| compound | space group | theory | remark | result |
|---|---|---|---|---|
| PaC2 | I4/mmm | r²SCAN | - | interband ε2 (3 eV) 6.1; interband ε2 (5 eV) 7.6 |
| Rh4FeTi5 | P4/mmm | r²SCAN | - | colour CIELAB (L*) 75; colour CIELAB (a*) 5; colour CIELAB (b*) -1; colour CIELAB (C*) 5 |
| GaCuZrSc | F-43m | r²SCAN | - | unscreened plasma energy of free electrons 2.66 eV; lowest plasmon 14.32 eV; plasmonic quality −ε1/ε2 at 633 nm 0.02; sunlight absorbed by an opaque piece 47 %; daylight through a 10 nm film 30 %; mean interband ε2 from 800 to 2500 nm 37 |
| Ir3NaB2 | P6/mmm | r²SCAN | - | states at the Fermi level 0.36 per eV per atom |
| MgMoRh2 | P4/mmm | r²SCAN | - | absorption of a small sphere in water (400 to 700 nm) 11 μm²/μm³; absorption of a small sphere in water (700 to 1350 nm) 3.7 μm²/μm³ |
| PdNiCaP2 | I-4m2 | r²SCAN | - | resistivity times mean free path along worst axis 15.0 ×10⁻¹⁶ Ω m² |
| Ag5Pt2 | C2/m | r²SCAN | metallic, and in good metals electrons carry most of the heat | bulk over shear modulus 3.47; longitudinal sound speed 3.79 km/s; transverse sound speed 1.73 km/s; mean sound speed 1.95 km/s; Debye temperature 228 K; minimum lattice thermal conductivity 0.62 W/(m K) |
| Sc3Fe2RhGe3 | Amm2 | r²SCAN | - | resistivity times mean free path along worst axis 293 ×10⁻¹⁶ Ω m² |
| AuCs2H5 | I4mm | r²SCAN | - | electron mass (in the ab plane) 0.65 m_e; electron mass (along c) 2.5 m_e |
| Bi2CuPtBa | P2_1/m | r2SCAN+rVV10 | - | wavelength (dip in reflectance) 650 nm; reflectance (dip in reflectance) 41 % |
| Ra2PoO | P4/nmm | r2SCAN shifted to the HSE06 gap+SOC | - | refractive index at 589 nm (across c) 2.78; refractive index at 589 nm (along c) 2.56 |
| Cu5Sc6Si | Cmmm | r²SCAN | - | permittivity at 633 nm (ε1) -0.77; permittivity at 633 nm (ε2) 11 |